PBEsol run on GaAlIn2Se6 (space group P1, triclinic) finished: S-wave velocity of the polycrystalline material = 1.806 km/s, elastic Debye temperature θD = 199.8 K
LDA run on Ta2NbC2 (space group R-3m, rhombohedral) finished: ΔEf = -0.68 eV/atom
HSE06 run on ZnRb2F6 (space group Fm-3m, cubic) (remark: doubtful: a missing or small moment may come from starting with too little spin, or none) finished: theoretical VBM–CBM gap = 0.00 eV
M05-2X run on MgCN2 (space group R-3m, rhombohedral) finished: theoretical VBM–CBM gap = 7.94 eV
PBEsol+DMFT run on GaMoTa (space group I4mm, tetragonal) finished: theoretical VBM–CBM gap = 0.00 eV
LDA run on BeSnSe2 (space group P6_3mc, hexagonal) finished: density of states within about 0.2 eV of the Fermi energy = 0.079 states/eV per atom
r²SCAN run on MgSiPBi (space group I2_12_12_1, orthorhombic) finished: hole effective mass (harmonic mean over directions) = 0.197 m₀
PBEsol run on SnCsH (space group P2_1/m, monoclinic) finished: volume = 32.2 Å³ per atom
r²SCAN+D3(BJ) run on PNO2F6 (space group Cmmm, orthorhombic), at 1.5 GPa finished: volume = 10.9 Å³ per atom
MACE-MPA-0+D3(BJ) (machine-learned potential) run on Al3Ga2As3Sb2 (space group Imm2, orthorhombic), +3% biaxial strain in the (001) plane, other dimensions held finished: lowest zone-center optical phonon frequency (negative if imaginary) = 54.33 cm⁻¹
LDA run on Cr2MnMo6W3 (space group Imm2, orthorhombic) (remark: doubtful: it includes the strain energy of another functional's geometry) finished: mixing enthalpy with respect to F-43m WMo2Cr and F-43m WMo2Mn = -3.502 meV/atom
PET-OMAD-S (machine-learned potential) run on RuPSe (space group P2_1/c, monoclinic) finished: ΔEf = -0.54 eV/atom
EAM (force field) run on TiAg2Au (space group I4/mmm) finished: bulk modulus B0 = 124 GPa
PBEsol+DMFT run on Sn2TiSe6 (space group C2/m, monoclinic) finished: maximum long-time d-shell magnetic moment in the paramagnetic phase = 0.032 μ_B, maximum short-time (τ = 0) d-shell moment = 1.427 μ_B
HSE06 run on LaYAgZn (space group F-43m) finished: bulk modulus B0 = 56 GPa
HSE06 run on SnC (space group P42/mnm) (remark: doubtful: the pseudopotential, basis or grid may have caused an error) finished: theoretical minimum direct band gap = 2.578 eV